{"formula": "ordered KCl0.8I0.2", "sg": "R-3m, rhombohedral", "case": "under 1 GPa pressure", "xc": "hybrid DFT (HSE06)", "calculated energy band gap [eV]": 4.8}
{"formula": "CdSnO2", "sg": "P4mm, tetragonal", "case": "under 2 GPa pressure", "xc": "rev-vdW-DF2", "calculated energy band gap [eV]": 0.4}